DFT-PBEsol predicts that intergranular diffusion of Mn along the Σ5 (210)[001] symmetrical tilt boundary in fcc Ir (remark: the same calculation in r2SCAN missed its lab check) has an excess energy of Mn on a substitutional site over the most favorable Mn configuration there of 0.00 eV, a ΔE(Mn_Ir–V_Ir) vs. the lowest-energy Mn configuration there of 1.58 eV and an energy difference between the Mn interstitial or interstitialcy and the most stable state of Mn there of 0.97 eV.
DFT-PBEsol gives Mn diffusion in bulk bcc Mo (remark: the same calculation in r2SCAN missed its lab check) an excess energy of Mn on a substitutional site over the most favorable Mn configuration there of 0.00 eV and a ΔE(Mn_Mo–V_Mo) vs. the lowest-energy Mn configuration there of 2.95 eV.